Simulation summary

Task: estimate the r2SCAN result for a neutral missing aluminum atom (V_Al) (site 2 of 2) in rhombohedral aluminum carbide (simulation box of 28 atoms) (remark: doubtful).
Answer: net spin moment of the cell 0.393 μB and largest spin moment on one atom 0.316 μB